Calculated properties

Compound, Symmetry, Case, Functional, Remark, Result
zinc-blende GaAs, F-43m, "As on Ga's site next to Se on As's site, charge +1, atom: As with 3 As at 2.49 Å and 1 Se at 3.02 Å, part of the defect", DFT (r2SCAN), -, ground-state Bader charge of As 0.18 e; change in As Bader charge relative to the perfect crystal 0.85 e
bare (110) face of InAs, -, "surface As atom (bonded to 3 In, and to Si of the adsorbate; 0.3 Å below the adsorbate-free surface's top heavy atom) beside the adsorbed product of the step SiMe3(NMe2) → SiMe3* + NMe2*, surface concentration Γ = 0.64 nm⁻²", r2SCAN on r2SCAN+rVV10 geometries, the product may have lower forms, "ground-state Bader charge of As -1.01 e; final-state partial charge on As from Bader analysis, including the charge of the core hole -0.98 e"